First-principles data

BiRhBa (C2/m); r2SCAN+rVV10; free-carrier plasma energy without interband screening: 2.38 eV; minimum unscreened ħω_p over polarizations: 2.01 eV; first (lowest) plasmon energy: 10.53 eV; opaque-surface solar absorptance α_sol: 53 %; luminous transmittance of a 10 nm thick film: 41 %; spectral width of the hyperbolic regime: 0.00 eV
Ti8Ni3Pd (P4/mmm); r²SCAN; small-sphere absorption in water over the 400–700 nm range: 15 μm²/μm³; small-sphere absorption in water over the 700–1350 nm range: 4.0 μm²/μm³
Ni₂₀Sc₃P₆ (Fm3̄m); r²SCAN; V_zz at the P nucleus: 0.63 ×10²¹ V/m²; P-site field-gradient asymmetry parameter: 0.00
Ta₃LaO₉ (P2₁/m); r²SCAN; effective mass of electrons: 0.88 m0
WSc₂CeO₈ (Cmmm); r²SCAN; ΔE_hull: 67 meV atom⁻¹; crystal binding energy relative to isolated atoms: 6.83 eV atom⁻¹; density: 5.94 g/cm^3; DFT+SOC formation energy: -3.266 eV atom⁻¹
LiNaCs₂Te₂ (Ibam); r2SCAN+rVV10 shifted to the HSE06 gap; refractive index extrapolated to infinite wavelength: 2.09; high-frequency dielectric constant: 4.37; index of refraction n for 589 nm light: 2.22; static electronic birefringence: 0.005; optical anisotropy Δn (589 nm): 0.012; V_d: 11
Ni₉S₁₀ (P1̄); r²SCAN; heat of formation: -0.45 eV atom⁻¹
Li₂CsSb (Pmmn); r2SCAN+rVV10; volume per atom: 31.3 Å³ per atom
Ga₉Zn₂Y₃ (Immm); r²SCAN; Ga–Ga nearest-neighbor distance: 2.51 Å; distance between the nearest zinc and gallium atoms: 2.55 Å; distance between the nearest yttrium and gallium atoms: 3.04 Å
ZnNi₁₅Co₄ (P4/mmm); r²SCAN; magnetic moment: 0.90 Bohr magnetons per atom
BiGa₃In₄Ba₂ (P4̄m2); r²SCAN; real part of the dielectric constant at a wavelength of 633 nm: -2.7; imaginary part of the dielectric function at 633 nm: 24
V₆SiAs (Pm3̄); r²SCAN; volume per atom: 12.9 Å³ per atom